Calculated properties

1. Na3BP2 (P21/c): HSE06+D3 net moment 0.00 μB per atom
2. half-Heusler CdLiSb: r²SCAN net moment 0.00 μB per atom
3. LaAu2 (P6/mmm): r²SCAN net moment 0.00 μB per atom
4. CuNaSe2 (Cccm, #66): r²SCAN net moment 0.00 μB per atom
5. V5O12 (P2_1/c, #14): r2SCAN+U (remark: the magnetic order is undecided) net moment 0.06 μB per atom
6. Ba2O5S (I4/mcm, #140): r²SCAN net moment 0.00 μB per atom
7. L12 PdCu3 (Pm-3m): r²SCAN net moment 0.00 μB per atom
8. CrO2 (chromium(IV) oxide) (Pnma, #62): HSE06 net moment 0.67 μB per atom [observed: CrO2 (P42/mnm): saturation moment per atom 0.677 μB]
9. MnThSi2 (Cmcm, #63): r²SCAN net moment 0.00 μB per atom
10. Y3VO6 (Cmc21): r2SCAN+U (remark: the magnetic order is undecided) net moment 0.20 μB per atom
11. Ti5Mn4Cu (P4/mmm): r²SCAN (remark: the magnetic order is undecided) net moment 0.00 μB per atom
12. RbAlSiO4 (Pna21): r²SCAN net moment 0.00 μB per atom
13. InSc2S (R-3m, #166): r²SCAN net moment 0.00 μB per atom
14. Ti2MgO4 (Fd-3m, #227): PBEsol net moment 0.00 μB per atom
15. Al2GaN3 (Cm, #8): r²SCAN net moment 0.00 μB per atom
16. Cs2HfO3 (Cmcm): r²SCAN net moment 0.00 μB per atom